At the harmonic transition-state theory on rev-vdW-DF2 level, the reaction SiI* + H* → HI* + Si* on Si-terminated ZrSi2(021) (axes c < a < b) (remark: this method missed its lab check on barriers; a lower path, on which other bonds change too, may exist; only an estimate, as no saddle converged) shows a log10 of the forward rate constant in s⁻¹ (200 °C, per site at unit coverages) of -3.4, a log10 of the forward rate constant in s⁻¹ (300 °C, per site at unit coverages) of -0.5, a log10 of the forward rate constant in s⁻¹ (400 °C, per site at unit coverages) of 1.6 and a log10 of the backward rate constant in s⁻¹ (300 °C, per site at unit coverages) of 11.1.

At the harmonic transition-state theory on r²SCAN+rVV10//rev-vdW-DF2 level, the reaction cyclo[CH2CH2CH2CH2CH]* → cyclo[CH2CH2CH2CHCH]* + H* on Ir(211) (remark: the same calculation in rev-vdW-DF2 missed its lab check on barriers) shows a log10 of the forward rate constant in s⁻¹ (200 °C) of 13.0, a log10 of the forward rate constant in s⁻¹ (300 °C) of 13.1, a log10 of the forward rate constant in s⁻¹ (400 °C) of 13.1 and a log10 of the backward rate constant in s⁻¹ (300 °C, per site at unit coverages) of 4.2.

At the harmonic transition-state theory on optB88-vdW//rev-vdW-DF2 level, the elementary step SiH3Br* → SiH2Br* + H* on the Si-terminated (210) surface of TiSi (cell with b < c < a) (remark: the same calculation in rev-vdW-DF2 missed its lab check on barriers; it probably has a faster way to split) shows a log10 of the forward rate constant in s⁻¹ (200 °C) of 11.8, a log10 of the forward rate constant in s⁻¹ (300 °C) of 12.1, a log10 of the forward rate constant in s⁻¹ (400 °C) of 12.3, a log10 of the backward rate constant in s⁻¹ (300 °C, per site at unit coverages) of 11.6 and a log10 of the reaction probability per collision from the gas (300 °C) of 0.0.

According to harmonic transition-state theory on RPBE//rev-vdW-DF2, the reaction PH2* → PH* + H* on Si-terminated MnP-type RhSi(011) (axes b < a < c) has a log10 of the forward rate constant in s⁻¹ (200 °C) of 9.1, a log10 of the forward rate constant in s⁻¹ (300 °C) of 9.8, a log10 of the forward rate constant in s⁻¹ (400 °C) of 10.3 and a log10 of the backward rate constant in s⁻¹ (300 °C, per site at unit coverages) of 7.7.

At the harmonic transition-state theory on optB88-vdW//rev-vdW-DF2 level, Al(CH3CH(CH2)CH3)3* + Ti(CH3)Cl3* → Al(CH3CH(CH2)CH3)3Cl* + Ti(CH3)Cl2* on the Al-terminated γ-TiAl(110) surface (remark: the same calculation in rev-vdW-DF2 missed its lab check on barriers; the saddle is only one stage's, and another may be higher; DFT didn't follow the whole path) shows a log10 of the forward rate constant in s⁻¹ (200 °C, per site at unit coverages) of 11.2, a log10 of the forward rate constant in s⁻¹ (300 °C, per site at unit coverages) of 11.8, a log10 of the forward rate constant in s⁻¹ (400 °C, per site at unit coverages) of 12.2 and a log10 of the backward rate constant in s⁻¹ (300 °C, per site at unit coverages) of 11.3.

According to harmonic transition-state theory on optB88-vdW//rev-vdW-DF2, the elementary step Nb(CH3)3Cl2* + SiH3* → Nb(CH3)3Cl* + SiH3Cl* on Si-terminated NbSi2(10-12) (remark: the same calculation in rev-vdW-DF2 missed its lab check on barriers; the barrier may be too low, as DFT didn't follow the whole path) has a log10 of the forward rate constant in s⁻¹ (200 °C, per site at unit coverages) of 3.1, a log10 of the forward rate constant in s⁻¹ (300 °C, per site at unit coverages) of 5.0, a log10 of the forward rate constant in s⁻¹ (400 °C, per site at unit coverages) of 6.4 and a log10 of the backward rate constant in s⁻¹ (300 °C, per site at unit coverages) of 5.4.

According to harmonic transition-state theory on RPBE//rev-vdW-DF2, the bond scission of adsorbed SiH2Cl2 that gives SiH2Cl* and Cl* on molybdenum (321) (remark: it probably has a faster way to split; the saddle is mainly another motion than the bond's breaking; further bonds break past the saddle) has a log10 of the forward rate constant in s⁻¹ (200 °C) of 11.4, a log10 of the forward rate constant in s⁻¹ (300 °C) of 11.7, a log10 of the forward rate constant in s⁻¹ (400 °C) of 11.8, a log10 of the backward rate constant in s⁻¹ (300 °C, per site at unit coverages) of -18.0 and a log10 of the reaction probability per collision from the gas (300 °C) of -5.4.

At the harmonic transition-state theory on rev-vdW-DF2 level, the reaction cyclo[CH(SiI3)CHCHCHCH]* → cyclo[CH(SiI2)CHCHCHCH]* + I* on Co/Si-terminated CoSi(100) (remark: this method missed its lab check on barriers; the barrier may be too low, as DFT didn't follow the whole path) shows a log10 of the forward rate constant in s⁻¹ (200 °C) of 10.7, a log10 of the forward rate constant in s⁻¹ (300 °C) of 11.1, a log10 of the forward rate constant in s⁻¹ (400 °C) of 11.3 and a log10 of the reaction probability per collision from the gas (300 °C) of 0.0.

According to harmonic transition-state theory on rev-vdW-DF2, Al(CH3CH(CH2)CH3)I2(ad) dissociation to AlI2(ad) + CH3CH(CH2)CH3(ad) over Al3Ti(110) (Al termination) (remark: this method missed its lab check on barriers; an adsorbate has partly split) has a log10 of the forward rate constant in s⁻¹ (200 °C) of 8.1, a log10 of the forward rate constant in s⁻¹ (300 °C) of 8.8 and a log10 of the forward rate constant in s⁻¹ (400 °C) of 9.3.

According to harmonic transition-state theory on rev-vdW-DF2, the reaction RuCp(CO)* → Ru(CO)* + (Cp)* on Ru(10-15) (remark: this method missed its lab check on barriers) has a log10 of the forward rate constant in s⁻¹ (200 °C) of 6.1, a log10 of the forward rate constant in s⁻¹ (300 °C) of 7.4, a log10 of the forward rate constant in s⁻¹ (400 °C) of 8.3 and a log10 of the backward rate constant in s⁻¹ (300 °C, per site at unit coverages) of 8.2.

According to harmonic transition-state theory on r²SCAN+rVV10//rev-vdW-DF2, the reaction Co(EtCp)2* + O* → Co(cyclo[C(CHCH3)CHCHCHCH])(EtCp)* + OH* on Co(0001) (remark: the same calculation in rev-vdW-DF2 missed its lab check on barriers; no saddle, and the path may rise further) has a log10 of the forward rate constant in s⁻¹ (200 °C, per site at unit coverages) of 5.6, a log10 of the forward rate constant in s⁻¹ (300 °C, per site at unit coverages) of 6.8 and a log10 of the forward rate constant in s⁻¹ (400 °C, per site at unit coverages) of 7.7.

According to harmonic transition-state theory on rev-vdW-DF2, the splitting of surface-bound Si3H8 into surface-bound SiH3SiHSiH3 and one hydrogen adatom on the nickel/silicon-terminated (010) face of NiSi (b the shortest axis, c the longest) (remark: this method missed its lab check on barriers; an adsorbate has partly split; further bonds break past the saddle) has a log10 of the forward rate constant in s⁻¹ (200 °C) of 11.5, a log10 of the forward rate constant in s⁻¹ (300 °C) of 11.7 and a log10 of the forward rate constant in s⁻¹ (400 °C) of 12.0.

According to harmonic transition-state theory on r²SCAN+rVV10//rev-vdW-DF2, the dissociation of adsorbed HI into adsorbed H and I on the Ni-terminated δ-Ni2Si(100) surface (lattice parameters b < a < c) (remark: the same calculation in rev-vdW-DF2 missed its lab check on barriers; the saddle is mainly another motion than the bond's breaking) has a log10 of the forward rate constant in s⁻¹ (200 °C) of 11.8, a log10 of the forward rate constant in s⁻¹ (300 °C) of 11.9, a log10 of the forward rate constant in s⁻¹ (400 °C) of 12.0, a log10 of the backward rate constant in s⁻¹ (300 °C, per site at unit coverages) of -1.4 and a log10 of the reaction probability per collision from the gas (300 °C) of 0.0.

At the harmonic transition-state theory on RPBE//rev-vdW-DF2 level, the bond scission of adsorbed HN(CH3)2 that gives N(CH3)2* and H* on copper (111) shows a log10 of the forward rate constant in s⁻¹ (200 °C) of -1.8, a log10 of the forward rate constant in s⁻¹ (300 °C) of 0.9, a log10 of the forward rate constant in s⁻¹ (400 °C) of 2.8, a log10 of the backward rate constant in s⁻¹ (300 °C, per site at unit coverages) of 8.2 and a log10 of the reaction probability per collision from the gas (300 °C) of -16.0.

At the harmonic transition-state theory on optB88-vdW//rev-vdW-DF2 level, the reaction Al(CH3CH(CH2)CH3)2(N(CH3)2)* → Al(CH3CH(CH2)CH3)(N(CH3)2)* + CH3CH(CH2)CH3* on Al-terminated Al3Ta(110) (remark: the same calculation in rev-vdW-DF2 missed its lab check on barriers; the saddle is mainly another motion than the bond's breaking) shows a log10 of the forward rate constant in s⁻¹ (200 °C) of 11.8, a log10 of the forward rate constant in s⁻¹ (300 °C) of 11.9, a log10 of the forward rate constant in s⁻¹ (400 °C) of 12.1, a log10 of the backward rate constant in s⁻¹ (300 °C, per site at unit coverages) of 9.8 and a log10 of the reaction probability per collision from the gas (300 °C) of 0.0.

According to harmonic transition-state theory on RPBE//rev-vdW-DF2, the bond scission of adsorbed RhCl2 that gives RhCl* and Cl* on rhodium (111) has a log10 of the forward rate constant in s⁻¹ (200 °C) of 9.5, a log10 of the forward rate constant in s⁻¹ (300 °C) of 10.1, a log10 of the forward rate constant in s⁻¹ (400 °C) of 10.5 and a log10 of the backward rate constant in s⁻¹ (300 °C, per site at unit coverages) of 11.7.

At the harmonic transition-state theory on RPBE//rev-vdW-DF2 level, the reaction cyclo[CH(SiI3)CHCHCHCH]* → (Cp)* + SiI3* on Si-terminated NiSi2(111) (remark: a lower path, on which other bonds change too, may exist) shows a log10 of the forward rate constant in s⁻¹ (200 °C) of 0.5, a log10 of the forward rate constant in s⁻¹ (300 °C) of 3.0, a log10 of the forward rate constant in s⁻¹ (400 °C) of 4.8, a log10 of the backward rate constant in s⁻¹ (300 °C, per site at unit coverages) of -2.1 and a log10 of the reaction probability per collision from the gas (300 °C) of -16.4.

According to harmonic transition-state theory on rev-vdW-DF2, the dissociation step *COH → *OH + *C on the (111) facet of Pt (remark: this method missed its lab check on barriers) has a log10 of the forward rate constant in s⁻¹ (200 °C) of -8.2, a log10 of the forward rate constant in s⁻¹ (300 °C) of -4.6, a log10 of the forward rate constant in s⁻¹ (400 °C) of -2.0 and a log10 of the backward rate constant in s⁻¹ (300 °C, per site at unit coverages) of 7.0.

At the harmonic transition-state theory on RPBE//rev-vdW-DF2 level, the reaction Al(N(CH3)2)(acac)* → Al(N(CH3)2)* + acac* on Al-terminated θ-CuAl2(001) (acac: acetylacetonate) (remark: DFT didn't follow the whole path) shows a log10 of the forward rate constant in s⁻¹ (200 °C) of -0.1, a log10 of the forward rate constant in s⁻¹ (300 °C) of 2.2 and a log10 of the forward rate constant in s⁻¹ (400 °C) of 3.7.

According to harmonic transition-state theory on optB88-vdW//rev-vdW-DF2, the reaction AlH(N(CH3)2)* → AlH* + N(CH3)2* on W(110) (remark: the same calculation in rev-vdW-DF2 missed its lab check on barriers) has a log10 of the forward rate constant in s⁻¹ (200 °C) of 6.7, a log10 of the forward rate constant in s⁻¹ (300 °C) of 7.9, a log10 of the forward rate constant in s⁻¹ (400 °C) of 8.7 and a log10 of the backward rate constant in s⁻¹ (300 °C, per site at unit coverages) of 7.4.

At the harmonic transition-state theory on optB88-vdW//rev-vdW-DF2 level, HCN* → CH* + N* on Al/Ir-terminated IrAl(110) (remark: the same calculation in rev-vdW-DF2 missed its lab check on barriers) shows a log10 of the forward rate constant in s⁻¹ (200 °C) of -0.6, a log10 of the forward rate constant in s⁻¹ (300 °C) of 1.7, a log10 of the forward rate constant in s⁻¹ (400 °C) of 3.4, a log10 of the backward rate constant in s⁻¹ (300 °C, per site at unit coverages) of 3.8 and a log10 of the reaction probability per collision from the gas (300 °C) of -5.9.

According to harmonic transition-state theory on r²SCAN+rVV10//rev-vdW-DF2, the reaction SiOC(CH3)(CHC(CH3)(O))* → acac* + Si* on Ru/Si-terminated CsCl-type RuSi(110) (acac: acetylacetonate) (remark: the same calculation in rev-vdW-DF2 missed its lab check on barriers) has a log10 of the forward rate constant in s⁻¹ (200 °C) of 1.0, a log10 of the forward rate constant in s⁻¹ (300 °C) of 3.0, a log10 of the forward rate constant in s⁻¹ (400 °C) of 4.4 and a log10 of the backward rate constant in s⁻¹ (300 °C, per site at unit coverages) of 9.0.

According to harmonic transition-state theory on rev-vdW-DF2, the reaction Ta(N(CH3)2)2N* + H* → Ta(N(CH3)2)N* + HN(CH3)2* on N-terminated ε-TaN(10-11) (remark: this method missed its lab check on barriers; the saddle is only one stage's, and another may be higher; DFT didn't follow the whole path) has a log10 of the forward rate constant in s⁻¹ (200 °C, per site at unit coverages) of -11.5, a log10 of the forward rate constant in s⁻¹ (300 °C, per site at unit coverages) of -7.1, a log10 of the forward rate constant in s⁻¹ (400 °C, per site at unit coverages) of -4.0 and a log10 of the backward rate constant in s⁻¹ (300 °C, per site at unit coverages) of 4.0.

According to harmonic transition-state theory on RPBE//rev-vdW-DF2, cyclo[C(CC)CCHCHCH]* → CCHCHCHCCC* on the Al/Co-terminated (110) surface of CoAl has a log10 of the forward rate constant in s⁻¹ (200 °C) of 5.4, a log10 of the forward rate constant in s⁻¹ (300 °C) of 6.8, a log10 of the forward rate constant in s⁻¹ (400 °C) of 7.9 and a log10 of the backward rate constant in s⁻¹ (300 °C) of 8.2.

According to harmonic transition-state theory on RPBE//rev-vdW-DF2, the formation of MoNCl2* and Cl* from MoNCl3* on the Mo/N-terminated β-Mo2N(001) slab has a log10 of the forward rate constant in s⁻¹ (200 °C) of 11.0, a log10 of the forward rate constant in s⁻¹ (300 °C) of 11.3, a log10 of the forward rate constant in s⁻¹ (400 °C) of 11.6 and a log10 of the backward rate constant in s⁻¹ (300 °C, per site at unit coverages) of 11.7.

According to harmonic transition-state theory on optB88-vdW//rev-vdW-DF2, surface decomposition of CH3* to CH2* + H* on the Al termination of RuAl(100) (remark: the same calculation in rev-vdW-DF2 missed its lab check on barriers) has a log10 of the forward rate constant in s⁻¹ (200 °C) of -8.2, a log10 of the forward rate constant in s⁻¹ (300 °C) of -4.7, a log10 of the forward rate constant in s⁻¹ (400 °C) of -2.2 and a log10 of the backward rate constant in s⁻¹ (300 °C, per site at unit coverages) of 1.6.

According to harmonic transition-state theory on rev-vdW-DF2, the reaction Mo(Cp)* → Mo(cyclo[CCHCHCHCH])* + H* on Si-terminated Mo3Si(110) (remark: this method missed its lab check on barriers) has a log10 of the forward rate constant in s⁻¹ (200 °C) of -3.8, a log10 of the forward rate constant in s⁻¹ (300 °C) of -1.0, a log10 of the forward rate constant in s⁻¹ (400 °C) of 0.9 and a log10 of the backward rate constant in s⁻¹ (300 °C, per site at unit coverages) of 4.2.

At the harmonic transition-state theory on optB88-vdW//rev-vdW-DF2 level, the reaction Rh(Me-amd)(CO)2* + H* → Rh(CO)2* + HMe-amd* on Al/Rh-terminated RhAl(110) (HMe-amd: N,N'-dimethylacetamidine, Me-amd: N,N'-dimethylacetamidinate) (remark: the same calculation in rev-vdW-DF2 missed its lab check on barriers; the saddle is only one stage's, and another may be higher; DFT didn't follow the whole path) shows a log10 of the forward rate constant in s⁻¹ (200 °C, per site at unit coverages) of 1.5, a log10 of the forward rate constant in s⁻¹ (300 °C, per site at unit coverages) of 3.6, a log10 of the forward rate constant in s⁻¹ (400 °C, per site at unit coverages) of 5.2 and a log10 of the backward rate constant in s⁻¹ (300 °C, per site at unit coverages) of 3.8.

At the harmonic transition-state theory on r²SCAN+rVV10//rev-vdW-DF2 level, bond scission in CH2NH* giving CH2* and NH* on C49-TiSi2(021) terminated by Si atoms (lattice constants a < c < b) (remark: the same calculation in rev-vdW-DF2 missed its lab check on barriers; the surface itself rearranges) shows a log10 of the forward rate constant in s⁻¹ (200 °C) of 4.9, a log10 of the forward rate constant in s⁻¹ (300 °C) of 6.5 and a log10 of the forward rate constant in s⁻¹ (400 °C) of 7.5.

According to harmonic transition-state theory on r²SCAN+rVV10//rev-vdW-DF2, the NH(a) → H(a) + N(a) dissociation step on the Si-terminated CoSi2(111) facet (remark: the same calculation in rev-vdW-DF2 missed its lab check on barriers) has a log10 of the forward rate constant in s⁻¹ (200 °C) of -5.0, a log10 of the forward rate constant in s⁻¹ (300 °C) of -1.8 and a log10 of the forward rate constant in s⁻¹ (400 °C) of 0.5.

At the harmonic transition-state theory on RPBE//rev-vdW-DF2 level, the reaction CH3NH* → CH3* + NH* on N/Ti-terminated TiN(100) shows a log10 of the forward rate constant in s⁻¹ (200 °C) of -12.7, a log10 of the forward rate constant in s⁻¹ (300 °C) of -8.2, a log10 of the forward rate constant in s⁻¹ (400 °C) of -5.0 and a log10 of the backward rate constant in s⁻¹ (300 °C, per site at unit coverages) of -5.1.

At the harmonic transition-state theory on r²SCAN+rVV10//rev-vdW-DF2 level, the decomposition CH3CH2C* → CH3CHC* + H* over Si-terminated IrSi(011), indexed with b < a < c (remark: the same calculation in rev-vdW-DF2 missed its lab check on barriers) shows a log10 of the forward rate constant in s⁻¹ (200 °C) of 5.0, a log10 of the forward rate constant in s⁻¹ (300 °C) of 6.4, a log10 of the forward rate constant in s⁻¹ (400 °C) of 7.4 and a log10 of the backward rate constant in s⁻¹ (300 °C, per site at unit coverages) of 3.8.